Relaxed structures from a DFT study of Ge on P's site in GaP (F-43m)

They can include metastable forms, forms that only their symmetry keeps from distorting, and reference structures, such as a clean host or a free molecule. Many lattices were held, and may come from another functional. Learned potentials proposed many of the starting structures, and made any amorphous part.

A supercell with the defect (108 Ga, 1 Ge and 107 P atoms, net moment 1 μB), relaxed in HSE06:
216
Lattice="0 0 16.3558 0 16.3559 0 -16.3559 0 0" pbc="T T T"
Ga -16.352 0.001 0.002
Ga -10.902 -0.001 0.001
Ga -13.63 2.713 0.014
Ga -8.175 2.726 0
Ga -10.903 5.448 0.004
Ga -5.446 5.453 0.002
Ga -13.63 8.181 0
Ga -8.178 8.177 0
Ga -2.74 8.188 0.007
Ga -5.456 10.908 0
Ga -0.003 10.907 0.003
Ga -13.628 13.629 0
Ga -2.726 13.632 0
P -4.078 1.369 1.349
P -14.968 1.332 1.375
P -9.54 1.363 1.363
P -12.267 4.086 1.366
P -6.813 4.091 1.361
Ge -1.389 4.053 1.404
P -14.999 6.812 1.379
P -9.541 6.815 1.363
P -4.116 6.846 1.37
P -12.267 9.541 1.368
P -1.366 9.544 1.365
P -6.828 9.554 1.361
P -14.992 12.268 1.363
P -9.542 12.266 1.362
P -4.09 12.269 1.362
P -12.253 14.98 1.362
P -6.815 14.993 1.362
P -1.361 14.993 1.362
Ga -8.173 0.004 2.725
Ga -2.716 0.012 2.722
Ga -16.313 2.703 2.747
Ga -10.903 2.722 2.729
Ga -5.434 2.738 2.717
Ga -13.632 5.437 2.737
Ga -8.175 5.452 2.726
Ga -2.727 5.522 2.738
Ga -10.903 8.175 2.729
Ga -5.471 8.199 2.727
Ga -0.01 8.185 2.738
Ga -13.63 10.908 2.729
Ga -8.183 10.91 2.727
Ga -2.729 10.907 2.729
Ga -16.354 13.632 2.728
Ga -10.896 13.627 2.728
Ga -5.45 13.633 2.726
Ga -13.611 16.335 2.729
P -1.348 1.345 4.108
P -12.262 1.358 4.093
P -6.804 1.37 4.082
P -14.969 4.076 4.119
P -9.54 4.089 4.088
P -4.087 4.105 4.091
P -12.268 6.814 4.089
P -6.817 6.819 4.091
P -1.368 6.849 4.126
P -14.991 9.545 4.091
P -9.542 9.542 4.09
P -4.093 9.547 4.093
P -12.262 12.267 4.091
P -6.816 12.271 4.089
P -1.363 12.268 4.089
P -14.988 14.987 4.094
P -9.535 14.995 4.088
P -4.084 14.999 4.084
Ga -5.447 0.005 5.448
Ga -8.173 2.727 5.448
Ga -2.718 2.731 5.441
Ga 0.001 5.45 5.449
Ga -10.899 -0.001 5.453
Ga -13.612 2.723 5.472
Ga -10.903 5.451 5.452
Ga -5.455 5.456 5.457
Ga -13.631 8.177 5.453
Ga -8.18 8.179 5.454
Ga -2.729 8.202 5.475
Ga -10.903 10.903 5.454
Ga -5.454 10.909 5.453
Ga 0 10.907 5.455
Ga -13.627 13.627 5.455
Ga -8.176 13.632 5.452
Ga -2.725 13.633 5.451
Ga -16.353 16.342 5.467
P -14.988 1.358 6.821
P -9.535 1.363 6.813
P -4.085 1.368 6.81
P -12.254 4.089 6.827
P -6.818 4.09 6.818
P -1.362 4.09 6.815
P -14.993 6.815 6.816
P -9.543 6.816 6.815
P -4.092 6.82 6.82
P -12.267 9.54 6.816
P -6.817 9.543 6.815
P -1.361 9.556 6.829
P -14.99 12.265 6.818
P -9.54 12.268 6.815
P -4.09 12.271 6.814
P -12.263 14.992 6.815
P -6.812 14.996 6.812
P -1.363 14.983 6.825
Ga -8.176 0 8.175
Ga -2.726 0.001 8.175
Ga -10.896 2.724 8.18
Ga -5.45 2.726 8.175
Ga 0.001 2.724 8.175
Ga -13.629 5.452 8.178
Ga -8.182 5.455 8.179
Ga -2.727 5.452 8.175
Ga -10.905 8.178 8.179
Ga -5.456 8.181 8.18
Ga 0.001 8.178 8.178
Ga -13.629 10.902 8.179
Ga -8.179 10.905 8.178
Ga -2.729 10.912 8.182
Ga -16.354 13.624 8.182
Ga -10.903 13.629 8.178
Ga -5.453 13.632 8.176
Ga -13.626 16.352 8.18
P -12.261 1.36 9.54
P -6.815 1.363 9.538
P -1.363 1.362 9.539
P -14.992 4.088 9.539
P -9.542 4.089 9.542
P -4.09 4.09 9.539
P -12.268 6.814 9.543
P -6.82 6.817 9.541
P -1.364 6.816 9.54
P -14.992 9.54 9.543
P -9.543 9.541 9.542
P -4.093 9.545 9.539
P -12.266 12.265 9.542
P -6.816 12.268 9.54
P -1.362 12.266 9.542
P -14.989 14.989 9.541
P -9.54 14.993 9.54
P -4.09 14.993 9.537
Ga -5.454 -0.001 10.899
Ga -13.628 2.722 10.898
Ga -8.182 2.725 10.898
Ga -2.729 2.723 10.9
Ga -0.003 5.449 10.9
Ga -10.904 5.454 10.904
Ga -5.456 5.453 10.899
Ga -13.63 8.178 10.904
Ga -8.181 8.179 10.906
Ga -2.73 8.18 10.898
Ga -10.905 10.903 10.904
Ga -5.455 10.904 10.904
Ga 0.001 10.906 10.901
Ga -13.629 13.628 10.905
Ga -8.178 13.63 10.903
Ga -2.728 13.625 10.896
Ga -10.903 16.354 10.905
Ga 0.001 16.352 10.898
P -14.989 1.358 12.259
P -9.54 1.362 12.266
P -4.093 1.359 12.261
P -12.265 4.082 12.264
P -6.828 4.092 12.254
P -1.365 4.087 12.263
P -14.997 6.812 12.268
P -9.544 6.814 12.27
P -4.095 6.82 12.259
P -12.269 9.538 12.269
P -6.818 9.541 12.267
P -1.37 9.549 12.258
P -14.992 12.264 12.268
P -9.542 12.266 12.266
P -4.092 12.269 12.264
P -12.266 14.991 12.267
P -6.816 14.993 12.265
P -1.36 14.978 12.251
Ga -13.63 -0.002 13.63
Ga -8.178 -0.001 13.629
Ga -10.902 2.723 13.632
Ga -5.469 2.726 13.609
Ga -0.006 2.713 13.617
Ga -2.739 5.447 13.617
Ga -13.626 5.452 13.622
Ga -8.178 5.452 13.631
Ga -10.908 8.176 13.631
Ga -5.454 8.178 13.63
Ga -0.002 8.193 13.613
Ga -13.63 10.903 13.63
Ga -8.181 10.903 13.629
Ga -2.73 10.909 13.629
Ga -10.905 13.629 13.629
Ga -5.455 13.629 13.628
Ga 0.001 13.629 13.629
Ga -2.728 16.333 13.605
P -1.363 1.326 14.956
P -12.267 1.362 14.993
P -6.815 1.363 14.99
P -14.992 4.07 14.988
P -9.541 4.089 14.993
P -4.116 4.087 14.962
P -12.272 6.809 14.998
P -6.814 6.815 14.993
P -1.385 6.834 14.972
P -14.998 9.539 14.995
P -9.544 9.538 14.993
P -4.094 9.547 14.989
P -12.268 12.264 14.993
P -6.819 12.267 14.99
P -1.364 12.268 14.992
P -14.992 14.991 14.992
P -9.542 14.992 14.991
P -4.09 14.99 14.989
Ga -2.72 2.719 16.276
Ga -16.324 5.512 16.282
Ga -5.449 0.001 16.353
Ga -10.905 10.903 16.353
Ga -8.179 13.63 16.353
